{"compound": "Sn4GeSe5", "space_group": "R-3m", "method": "GAM", "remark": "doubtful: so small a gap may close between the k-points", "calculated band gap E_g [eV]": 0.02}